First-principles data

Compound  Space group  Case  Theory  Remark  Result
Ag2AlBSe4  I-4, tetragonal  -  MPB, on r2SCAN+rVV10 with the gap of HSE06  -  least pitch of two waveguides at 1550 nm 1488 nm
SrCa5O6  C2/m  -  Boltzmann equation in r2SCAN  -  ratio of the best direction's lattice thermal conductivity to the worst's at 300 K by the Boltzmann equation in r2SCAN 1.16; lattice thermal conductivity in its worst direction at 300 K by the Boltzmann equation in r2SCAN 8.25 W/(m K); mean width of the phonons, as a share of their frequency, in r2SCAN at 300 K 1.9 %; mean lattice thermal conductivity in r2SCAN at 300 K 8.9 W/(m K)
Mg3In2Se6  C2/m, monoclinic  -  r²SCAN  -  density 5.01 g/cm³; energy above competing phases 84 meV/atom; cohesive energy 3.33 eV/atom
In6Se7  P21/m  -  GGA-PBEsol  -  bulk modulus 40 GPa
In2Te2S  Cc, monoclinic  temperature: 300  HSE06  -  lattice thermal conductivity along c at 300 K by the Boltzmann equation in HSE06 3.02 W/(m K)
Y2ScN3  P-3m1, trigonal  -  a learned potential, harmonic, on a structure that the potential relaxed and DFT didn't  -  lowest optical phonon at Γ (negative if imaginary) by a learned potential 135 cm⁻¹; highest phonon at Γ without the LO shift by a learned potential 615 cm⁻¹; lowest phonon among the waves that double the cell (negative if imaginary) by a learned potential 84 cm⁻¹; most imaginary phonon (negative, or 0 if there is none) by a learned potential 0 cm⁻¹; top of the phonon spectrum by a learned potential 626 cm⁻¹; mean phonon frequency by a learned potential 328 cm⁻¹
CaLaCrTiO6  Pc, monoclinic  -  HSE06, on the structure from r2SCAN+U, of the electrons alone, at long wavelengths  -  birefringence 0.009; refractive index 2.225
CuMg2AlSe4  I-42m, tetragonal  -  r2SCAN+rVV10  -  volume 23.6 Å³ per atom
NiRuF6  R-3, rhombohedral  -  r2SCAN+DMFT at 600 K with no U on the anions  -  photon energy at which an insulator's absorption reaches 5 per μm by DMFT 3.3 eV; solar absorptance of a 200 nm film by DMFT 20.9 %; absorption coefficient at 633 nm by DMFT 0.9 per μm; reflectance at 633 nm by DMFT 8 %
(10-11)-oriented TmLu2Fe9 surface  R-3m, rhombohedral  -  r²SCAN  -  work function 3.24 eV
V4O9  Pnma, orthorhombic  -  r2SCAN+U  -  formation energy -2.37 eV per atom
Zn2SiTe4  I-42m, tetragonal  -  a fit to the RPA's screening (on r2SCAN's bands)  -  inverse range of the screening 1.16 Å⁻¹
GdZnAsO  P4/nmm, tetragonal  -  r²SCAN  -  density 7.42 g/cm³; energy above competing phases -59 meV/atom; cohesive energy 4.80 eV/atom
(0001)-oriented Sn5Te6 surface  R-3m, rhombohedral  -  r²SCAN  -  work function 5.08 eV
Ta4N5  I4/m  -  GGA-PBEsol  -  calculated band gap 0.00 eV
LuNi4As2  P42/mnm  (201) surface, no spin  r²SCAN  -  surface energy 1.54 J/m²
AlSnF5  Immm, orthorhombic  -  a fit to the RPA's screening (on r2SCAN's bands)  -  inverse range of the screening 1.31 Å⁻¹
GdFe2Ge2  I4/mmm, tetragonal  -  r²SCAN  the magnetic order is undecided  net magnetic moment 2.47 μB per atom
Cu5ZnP  P4/mmm  -  r²SCAN  -  volume 12.6 Å³ per atom
(001)-oriented BiAlTeCl4 surface  I-4, tetragonal  -  r²SCAN  -  surface energy 0.11 J/m²
Y2Al3  Fdd2, orthorhombic  -  r²SCAN  -  largest atomic moment 0.03 μB; magnetisation 0.02 T; size of the spin polarisation at Fermi level 13 %
BaYCuS3  Cmcm, orthorhombic  -  r2SCAN+rVV10  -  density 4.69 g/cm³; energy above competing phases -61 meV/atom; cohesive energy 5.32 eV/atom
(20-1)-oriented Ba3Ag3Zn surface  C2/m, monoclinic  -  r²SCAN  -  work function 2.14 eV
Ru3SnC  Pm-3m, cubic  -  r²SCAN  -  formation energy 0.06 eV per atom
chalcopyrite ZnGeSb2  I-42d  (102) surface  GGA-PBEsol  -  work function 4.49 eV
ordered CdTe0.25Se0.5S0.25  I-42m, tetragonal  -  HSE06  -  calculated least direct gap 1.56 eV
CuGeAsS  R3m, rhombohedral  -  r²SCAN  -  electron-phonon coupling λ with 0.1 holes per atom in r2SCAN 0.16; logarithmic mean energy of the phonons that couple with 0.1 holes per atom in r2SCAN 14.9 meV; superconducting temperature by anisotropic theory with 0.1 holes per atom in r2SCAN 0.0 K; superconducting temperature with 0.1 holes per atom in r2SCAN 0.0 K
Sc4Co7Ge6  Im-3m, cubic  -  r²SCAN  -  largest atomic moment 0.89 μB; magnetisation 0.00 T; size of the spin polarisation at Fermi level 0.00 %
BaNb2O6  C2221  -  Boltzmann equation in r2SCAN  -  share of the lattice thermal conductivity that is tunnelling between modes at 300 K by the Boltzmann equation in r2SCAN 34.00 %; ratio of the lattice thermal conductivity in r2SCAN at 300 K in the best direction to that in the worst 1.29; lattice thermal conductivity in r2SCAN at 300 K in the worst direction 1.79 W/(m K); mean width of the phonons, as a share of their frequency, in r2SCAN at 300 K 3.7 %; mean lattice thermal conductivity at 300 K by the Boltzmann equation in r2SCAN 1.97 W/(m K)
AgZnInSe3  Cm, monoclinic  -  G0W0 from r2SCAN  -  complexity factor of the electrons by G0W0 0.9; electron mass by G0W0, in the lightest direction 0.10 mₑ; electron mass by G0W0, in the heaviest direction 0.12 mₑ; assured complexity factor of the electrons by G0W0 0.9; assured density-of-states mass of the electrons by G0W0 0.10 mₑ
Sr2Mg5Ag5  Pmmm, orthorhombic  -  r²SCAN  -  product of λ and the phonons' mean square energy in r2SCAN, with any correction for spin-orbit coupling 77 meV²; logarithmic mean energy of the phonons that couple in r2SCAN, with any correction for spin-orbit coupling 10.8 meV
ZrMo2O8  C2/c  -  BSE on r2SCAN  -  linear dichroism of the O K edge 2.19 Mb; depth of the O K edge's first peak under the conduction band by the Bethe-Salpeter equation 1.8 eV